Simulation summary

r²SCAN run on tetragonal TiNiPt2 (I4/mmm, #139) finished: states at the Fermi level per eV per atom of its element (Ti 3d) = 0.49, states at the Fermi level per eV per atom of its element (Ni 3d) = 0.76, states at the Fermi level per eV per atom of its element (Pt 5d) = 0.28